{"compound": "L10 NiPt", "method": "PBEsol", "directionally averaged resistivity–mean free path product [10⁻¹⁶ Ω m²]": 4.772, "ρλ figure of merit for basal-plane transport [10⁻¹⁶ Ω m²]": 4.756, "(ρλ)_c [10⁻¹⁶ Ω m²]": 4.805}